First-principles data

| crystal | functional | remark | binding energy (at its deepest site, against the free atom, positive if bound) [eV] | energy relative to the free atom (at the transition state for passing through) [eV] | energy relative to an adatom on the pristine sheet (at its deepest site) [eV] | energy relative to an adatom on the pristine sheet (at the transition state for passing through) [eV] |
|---|---|---|---|---|---|---|
| In adatom on free-standing O-doped 1H-MoS2 monolayer (one upper-face S replaced by O) | RPBE on r2SCAN+rVV10 geometries | the same calculation in r2SCAN+rVV10 missed its lab check | 0.93 | 6.36 | -0.26 | 7.03 |